Computed values

## GaCs₃P₂ in C2/c
DFT (PBE) results
mean distance from the Cs site to its first shell of neighbours: 3.687 Å